According to LDA, a 2D slab of PtPdSe4 (space group C2/m) (1-layer) has an EA of 5.02 eV.
At the PET-OMAD-S (machine-learned potential) level, CuSn2 (space group Fm-3m) shows a volume of 21.7 A^3/atom.
According to r2SCAN, Ta8CrCo15 (space group R-3m) (remark: doubtful) has a largest single-site spin moment (m_max) of 1.438 μ_B.
At the r2SCAN level, Mo substituting for Fe (site 1 of 2) in Fe3O4 (space group Cmcm) (1 in 18) (remark: not the ground state) shows a lattice parameter a of 2.882 Å, a unit-cell parameter b of 9.732 Å, a c-axis length of 9.787 Å, an average nearest-neighbor distance at the 6-coordinate dopant site of 2.071 Å and a per-atom volume change ΔV/V_0 of 0.235 %.
In experiments on WB2 (hexagonal), the density is 12.75 g/cm³. At the r2SCAN level, hP6-tungsten diboride shows a lattice parameter a of 2.927 Å, a c-axis length of 7.726 Å, a density ρ of 11.90 g/cm³, an average nearest-neighbour interatomic distance of 1.949 Å and a shortest interatomic distance of 1.801 Å.
At the HSE06 level, P(Cu) in delafossite LaCuO2 (substituted fraction x = 1/8) shows a ΔE_sub of 0.10 eV.
At the LDA level, a (001)-oriented TiPd2 surface (space group I4/mmm) (thickness t = 17.2 Å) shows a work function φ of 5.02 eV.
At the HSE06 level, a (100)-oriented CaNiGe surface (space group P4/nmm) (thickness t = 12.4 Å) (remark: doubtful: it includes the strain energy of another functional's geometry) shows a surface energy σ of 0.90 J m⁻².
At the MACE-MPA-0 (machine-learned potential) level, V(Ge)[0] (site 3 of 3) in La2Pt3InGe4 (space group P-4m2) (30-atom supercell, referenced to the pure elements) shows an E_f of 0.89 eV.
At the OFR2 level, the (110) surface of V2Ru2Ga (space group Cmcm) (11.9 Å film) (remark: doubtful: it includes the strain energy of another functional's geometry) shows a surface energy σ of 2.89 J m⁻².
At the r2SCAN level, a neutral Ga vacancy (site 3 of 3) in Sr2IrPt3Ga4 (space group P-4m2) (30-atom cell) shows a mean radial displacement of the defect's first coordination shell (positive outward) of -0.044 Å and a maximum host-atom displacement Δr_max of 0.390 Å.
According to MACE-MPA-0 (machine-learned potential), a (311)-oriented Mn3Pt surface (space group Pm-3m) (thickness t = 6.5 Å) has a surface energy σ of 2.03 J m⁻².
According to PBEsol, a (11-20)-oriented potassium azide surface (space group R-3m) (thickness t = 6.2 Å) has a surface energy σ of 0.17 J m⁻².
According to PBEsol, V5CrPd2 (space group P-4m2) has a volume of 13.2 A^3/atom.
According to PBEsol, CaNi3Sb2 (space group C2/m) has a bulk modulus B of 80 GPa.
According to r2SCAN+rVV10, vanadium substituting for Si in Co3Si (space group P63/mmc) (substituted fraction x = 1/6) has a DOS near E_F (about ±0.4 eV) of 1.039 states/eV per atom.
At the PBEsol level, a (111)-oriented Ni6In2C surface (space group Fm-3m) (thickness t = 17.3 Å) shows a DOS near E_F (about ±0.2 eV) of 0.608 states/eV per atom.
At the r2SCAN level, a (0001)-oriented Li2ZnSi surface (space group P63/mmc) (thickness t = 4.1 Å) shows a surface energy σ of 0.43 J m⁻².
At the HSE06 level, the (010) surface of IrCo5 (space group Cm) (7.6 Å film) shows a magnetic moment per atom of 1.78 μ_B/atom.
According to PBEsol, the (010) surface of Ag5Sn (space group Cmmm) (6.0 Å film) has a DOS near E_F (about ±0.2 eV) of 0.361 states/eV per atom.
At the PBEsol level, ScPtIn2 (space group I4/mmm) shows a C44 of 42.18 GPa, a ν_VRH of 0.357, a longitudinal sound velocity v_l (polycrystalline) of 3.509 km/s, an isotropic aggregate V_S of 1.653 km/s and a Debye temperature (elastic) of 204.6 K.
According to HSE06, a (10-10)-oriented HfAu2Al surface (space group P63/mmc) (thickness t = 11.4 Å) has a work function φ of 4.12 eV.
At the MS-B86bl level, La2Cu6Al (space group P-3m1) (remark: doubtful: it includes the strain energy of another functional's geometry) shows a ΔH_f of -0.16 eV per atom.
At the r2SCAN level, a (100)-oriented dimanganese boride surface (space group I4/mcm) (thickness t = 7.5 Å) shows a magnetic moment per atom of 1.51 μ_B/atom.